DFT results

clean Cu(111) vs. amorphous SiO2 with 4.1 OH/nm², initial uptake of TiI4 with no inhibitor, precursor at 10 Pa by transition-state theory on optB88-vdW//r²SCAN+rVV10 (no better than guessing on published processes) (remark: r2SCAN+rVV10 missed its lab check on sticking probabilities; first steps on ideal surfaces, not a film's selectivity; one patch of a glass that a learned potential made; the limits are for a further step that takes 1 s or no time; the slab has a lower form; this approach missed its lab check on selectivity; uptake on Cu(111) may be too high; uptake on SiO2 may be too low) → minimum log10 ratio of the uptake rate on Cu(111) to that on SiO2 at 550 °C -0.6, upper end of the range of log10(rate on Cu(111) / rate on SiO2) for uptake at 550 °C 2.7